Q: What does r2SCAN give for a Ga atom (bonded to 4 O; 3.74 Å from the defect) at interstitial H (charge -1; as a hydroxyl; nearest metals Ga at 2.4 Å, Zn at 2.5 Å, Zn at 2.5 Å, Ga at 2.6 Å and Ga at 2.7 Å) in amorphous Ga-Zn-O with Ga:Zn = 5:1 (remark: such values missed their lab check; a learned potential made the glass; metals trap two of the electrons; includes a lasting rearrangement of the glass)?
A: The quadrupole interaction constant C_Q of the ⁷¹Ga nucleus is 10.4 MHz and the electric-field-gradient (EFG) asymmetry η is 0.73.

Task: estimate the HSE06 on r2SCAN geometries result for a Ga atom (bonded to 5 O; 3.65 Å from the defect) at an O vacancy (charge +2; the missing O was bonded to 3 Ga; nearest metals Ga at 1.4 Å, Ga at 2.0 Å, Ga at 2.3 Å, Ga at 2.7 Å and Ga at 3.3 Å) in Ga2O3 in the amorphous phase (remark: such values missed their lab check; a learned potential made the glass).
Answer: quadrupole interaction constant C_Q of the ⁷¹Ga nucleus -15.9 MHz

Task: estimate the HSE06 on r2SCAN geometries result for a Ga atom (bonded to 4 O at 1.84 to 1.87 Å) (the lower in coupling of 2 such) in a-InGaZnO (In:Ga:Zn = 2:3:1) (non-defective cell, melt-quench realization 5) (remark: such values missed their lab check; a learned potential made the glass).
Answer: quadrupole interaction constant C_Q of the ⁷¹Ga nucleus -12.8 MHz

Q: What does HSE06 on r2SCAN geometries give for a Ga atom (bonded to 4 O; 3.63 Å from the defect) at an O vacancy (charge +2; the missing O was bonded to 1 Ga and 2 Zn; nearest metals Ga at 2.3 Å, Zn at 2.4 Å, Zn at 2.9 Å, Ga at 2.9 Å and Ga at 3.1 Å) in amorphous Ga-Zn-O with Ga:Zn = 1:1 (remark: such values missed their lab check; a learned potential made the glass)?
A: The quadrupole interaction constant C_Q of the ⁷¹Ga nucleus is 14.6 MHz.

Task: estimate the HSE06 on r2SCAN geometries result for a Ga atom (bonded to 4 O; to 5 O without the defect; 2.52 Å from the defect) at an O vacancy holding one H (charge +1; as H on metal; the missing O was bonded to 1 In and 2 Ga; nearest metals Ga at 1.9 Å, In at 2.3 Å, Ga at 2.5 Å, Ga at 2.8 Å and Ga at 3.5 Å) in amorphous In-Ga-O with In:Ga = 1:2 (remark: such values missed their lab check; a learned potential made the glass).
Answer: quadrupole interaction constant C_Q of the ⁷¹Ga nucleus 32.4 MHz

Task: estimate the r2SCAN result for a Ga atom (bonded to 4 O; 3.47 Å from the defect) at interstitial H (charge -1; as a hydroxyl; nearest metals In at 2.5 Å, Ga at 2.6 Å, Ga at 2.6 Å, In at 3.0 Å and Ga at 3.2 Å) in amorphous In-Ga-O with In:Ga = 1:5 (remark: such values missed their lab check; a learned potential made the glass; metals trap two of the electrons, and in HSE06 such forms are almost never as stable as charge +1; the sign means little, as η is near 1).
Answer: quadrupole interaction constant C_Q of the ⁷¹Ga nucleus -14.5 MHz and electric-field-gradient (EFG) asymmetry η 0.91

Q: What does HSE06 on r2SCAN geometries give for a Ga atom (bonded to 4 O; 2.52 Å from the defect) at interstitial H (charge +1; as a hydroxyl; nearest metals Zn at 2.4 Å, Ga at 2.4 Å, Ga at 2.5 Å, Zn at 2.6 Å and Ga at 2.7 Å) in amorphous Ga-Zn-O with Ga:Zn = 2:1 (remark: such values missed their lab check; a learned potential made the glass)?
A: The quadrupole interaction constant C_Q of the ⁷¹Ga nucleus is -11.6 MHz.

Task: estimate the HSE06 on r2SCAN geometries result for a Ga atom (bonded to 4 O; 3.39 Å from the defect) at an O vacancy (charge +2; the missing O was bonded to 1 In and 2 Ga; nearest metals Ga at 2.6 Å, In at 2.6 Å, Ga at 2.8 Å, Ga at 3.0 Å and Ga at 3.2 Å) in a-InGaZnO (In:Ga:Zn = 1:4:1) (remark: such values missed their lab check; a learned potential made the glass).
Answer: quadrupole interaction constant C_Q of the ⁷¹Ga nucleus 16.4 MHz

Q: What does HSE06 on r2SCAN geometries give for a Ga atom (bonded to 5 O; 2.38 Å from the defect) at interstitial H (charge -1; as a hydroxyl; nearest metals Zn at 2.4 Å, Ga at 2.4 Å, Ga at 2.5 Å, Ga at 2.7 Å and In at 2.9 Å) in a-InGaZnO (In:Ga:Zn = 3:2:1) (remark: such values missed their lab check; a learned potential made the glass; metals trap two of the electrons, and in HSE06 such forms are almost never as stable as charge +1; includes a lasting rearrangement of the glass; the sign means little, as η is near 1)?
A: The quadrupole interaction constant C_Q of the ⁷¹Ga nucleus is -21.7 MHz.

Q: What does LAK on r2SCAN geometries give for a Ga atom (bonded to 5 O; 2.56 Å from the defect) at interstitial H (charge +1; as a hydroxyl; nearest metals Zn at 2.3 Å, In at 2.4 Å, Ga at 2.6 Å, In at 2.6 Å and Ga at 2.8 Å) in a-InGaZnO (In:Ga:Zn = 1:2:1) (remark: such values missed their lab check; a learned potential made the glass)?
A: The quadrupole interaction constant C_Q of the ⁷¹Ga nucleus is -27.7 MHz.